Calculated properties

Formula & Space group & System & Functional & Remark & Average nearest-neighbor outward relaxation at the defect site [angstrom] & Greatest distance moved by any host atom [angstrom] \\
\hline
YScGaN$_{3}$ & P3m1, No. 156 & V$_{\mathrm{N}}^{0}$ center (next to 3 Sc and 3 Y), 24-atom cell & DFT-PBEsol & - & 0.052 & 0.071 \\
Cs$_{2}$IBr & I4/mmm, No. 139 & I$_{\mathrm{Br}}^{0}$ center, under -0.8% of biaxial strain in the (001) plane, 32-atom cell & DFT-PBEsol & - & 0.055 & 0.055 \\
InGa$_{7}$N$_{8}$ & P3m1, No. 156 & V$_{\mathrm{N}}^{0}$ center (site 7 of 8), 48-atom cell & DFT (LDA) & - & -0.068 & 0.104 \\
TiGeSi2O8 & Immm & neutral O vacancy (next to 2 Si and 1 Ti), 36-atom cell & DFT-r2SCAN & - & 0.289 & 0.380 \\
cubic spinel Ge$_{3}$N$_{4}$ & - & V$_{\mathrm{Ge}}^{0}$ center (4-fold site), 28-atom cell & DFT-PBE & - & 0.293 & 0.303 \\
Ga6N5P & P3m1 & neutral N vacancy (site 1 of 5), 36-atom cell & DFT-r2SCAN & - & -0.068 & 0.175 \\
InGaAs$_{2}$ & P3m1, No. 156 & In$_{\mathrm{Ga}}^{0}$ center, 36-atom cell & DFT-PBEsol & - & 0.122 & 0.123 \\
SiSn & Imm2, No. 44 & V$_{\mathrm{Sn}}^{0}$ center (site 3 of 3), 30-atom cell & DFT-r2SCAN & - & -0.386 & 0.570 \\
TiNbRu$_{4}$Al$_{2}$ & R-3m, No. 166 & Nb$_{\mathrm{Ti}}^{0}$ center, 32-atom cell & DFT-r2SCAN & - & 0.007 & 0.020 \\
Ga3AlN4 & P-43m & neutral Al vacancy, 32-atom cell & DFT-PBEsol & - & 0.227 & 0.227 \\
Mo$_{2}$SeTe$_{3}$ & P3m1, No. 156 & V$_{\mathrm{Mo}}^{0}$ center (next to 6 Te), 24-atom cell & rev-vdW-DF2 & - & -0.086 & 0.096 \\
MoReS$_{3}$Se & P3m1, No. 156 & S$_{\mathrm{Se}}^{0}$ center, 24-atom cell & PBE+D3(BJ) & doubtful: the cells may differ in a second way, such as a distortion that only some of them made, so their differences needn't come from the stated change & -0.204 & 0.231 \\
MgZn$_{2}$O$_{3}$ & Imm2, No. 44 & Zn$_{\mathrm{Mg}}^{0}$ center, under +1% of biaxial strain in the (100) plane ({110} on the underlying cubic axes), 30-atom cell & DFT-PBEsol & - & 0.008 & 0.015 \\
RuCoNiAl & F-43m & neutral Ni-on-Co antisite, 32-atom cell & DFT-PBEsol & - & 0.001 & 0.003 \\
4H-SnS$_{2}$ & P6$_{3}$mc, No. 186 & V$_{\mathrm{S}}^{0}$ center (site 1 of 2), 24-atom cell & PBE+D3(BJ) & - & 0.012 & 0.672 \\
MgSe$_{2}$O$_{5}$ & Pbcn, No. 60 & V$_{\mathrm{Mg}}^{0}$ center, 32-atom cell & DFT-r2SCAN & - & 0.160 & 1.147 \\
Li$_{2}$PtSb & F-43m, No. 216 & V$_{\mathrm{Sb}}^{0}$ center, 32-atom cell & DFT-PBE & - & -0.377 & 0.899 \\
Hf$_{3}$ZrO$_{8}$ & I-42m, No. 121 & V$_{\mathrm{Hf}}^{0}$ center (site 1 of 2), 24-atom cell & DFT-PBEsol & doubtful: the cell may not be fully relaxed & 0.191 & 0.255 \\
Pb$_{2}$AlTaO$_{6}$ & P4/mmm, No. 123 & V$_{\mathrm{O}}^{0}$ center (next to 2 Al), 30-atom cell & DFT-PBE & - & 0.244 & 0.250 \\
Al$_{2}$GaP$_{2}$As & Imm2, No. 44 & Ga$_{\mathrm{As}}^{0}$ center, 30-atom cell & DFT-PBEsol & - & 0.020 & 0.126 \\
SnGe3Si2N8 & Pm & neutral Ge vacancy (site 2 of 3), 28-atom cell & DFT-PBEsol & - & -0.084 & 0.248 \\
Sc$_{2}$InAl$_{2}$N$_{5}$ & Cm, No. 8 & V$_{\mathrm{N}}^{0}$ center (next to 2 Al, 2 In and 2 Sc), 30-atom cell & DFT-PBE & - & 0.034 & 0.210 \\
NiTeSe & P3m1 & neutral Se vacancy, 27-atom cell & DFT-PBEsol & - & 0.189 & 0.223 \\
MgZn3S3Te & P3m1 & neutral Te vacancy, 32-atom cell & DFT-PBEsol & - & -0.322 & 0.606 \\